Computed values

In2S3 (No. 167), (10-11) face, slab thickness = 8.2 Å; DFT-PBE; ionisation energy 6.7 eV
ordered Sb2Se0.5Te2.5 (No. 12), sheet, 1 monolayer; HSE06@PBE; ionisation energy 5.1 eV
GeBi2Te4 (No. 160), sheet, N = 2 layers; r2SCAN+rVV10 (remark: doubtful); ionisation energy 5.4 eV
CdSb (Pbca), (010) surface, 12.2 Å film; PBE+D3(BJ); ionisation energy 4.3 eV